## amorphous 84.4SiO₂·15.6La₂O₃
r2SCAN+rVV10 results
remark: a learned potential made the glass
Cahill-Pohl minimum thermal conductivity at 300 K: 0.89 W/(m K)
Cahill-Pohl minimum thermal conductivity at high temperature: 0.98 W/(m K)
longitudinal speed of sound: 4.91 km/s
transverse speed of sound: 2.75 km/s

## amorphous Al65P24B11 oxide
r2SCAN+rVV10 results
remark: a learned potential made the glass
Cahill-Pohl minimum thermal conductivity at 300 K: 1.2 W/(m K)
Cahill-Pohl minimum thermal conductivity at high temperature: 1.5 W/(m K)
longitudinal speed of sound: 6.65 km/s
transverse speed of sound: 3.75 km/s

## a-Al₀.₅Ba₀.₂₄Si₀.₁₈La₀.₀₈O₁.₀₃₃N₀.₂₉₁
r2SCAN+rVV10 results
remark: a learned potential made the glass
Cahill-Pohl minimum thermal conductivity at 300 K: 0.92 W/(m K)
Cahill-Pohl minimum thermal conductivity at high temperature: 1.0 W/(m K)
longitudinal speed of sound: 5.38 km/s
transverse speed of sound: 2.91 km/s

## a-Ge₂₅Si₂₅Te₅₀
r2SCAN+rVV10 results
remark: a learned potential made the glass; its conductivities tend to be high
Cahill-Pohl minimum thermal conductivity at 300 K: 0.33 W/(m K)
Cahill-Pohl minimum thermal conductivity at high temperature: 0.34 W/(m K)
longitudinal speed of sound: 2.83 km/s
transverse speed of sound: 1.59 km/s

## amorphous 81ZrO₂·19SrO
r2SCAN+rVV10 results
remark: a learned potential made the glass
Cahill-Pohl minimum thermal conductivity at 300 K: 0.96 W/(m K)
Cahill-Pohl minimum thermal conductivity at high temperature: 1.1 W/(m K)
longitudinal speed of sound: 5.51 km/s
transverse speed of sound: 2.84 km/s

## amorphous 43La₂O₃·37Ga₂O₃·20Nb₂O₅
r2SCAN+rVV10 results
remark: a learned potential made the glass
Cahill-Pohl minimum thermal conductivity at 300 K: 0.81 W/(m K)
Cahill-Pohl minimum thermal conductivity at high temperature: 0.89 W/(m K)
longitudinal speed of sound: 4.75 km/s
transverse speed of sound: 2.35 km/s

## a-Sb₂₆Se₃₇S₃₇
r2SCAN+rVV10 results
remark: a learned potential made the glass; its conductivities tend to be high
Cahill-Pohl minimum thermal conductivity at 300 K: 0.28 W/(m K)
Cahill-Pohl minimum thermal conductivity at high temperature: 0.29 W/(m K)
longitudinal speed of sound: 2.34 km/s
transverse speed of sound: 1.26 km/s

## amorphous 59.2SnO₂·21.8In₂O₃·19Ga₂O₃
r2SCAN+rVV10 results
remark: a learned potential made the glass
Cahill-Pohl minimum thermal conductivity at 300 K: 0.97 W/(m K)
Cahill-Pohl minimum thermal conductivity at high temperature: 1.1 W/(m K)
longitudinal speed of sound: 5.24 km/s
transverse speed of sound: 2.71 km/s